Formula & Symmetry & Method & Net magnetic moment [μB/atom] \\
\hline
La2CoIn & P4/mmm & r2SCAN meta-GGA & 0.21 \\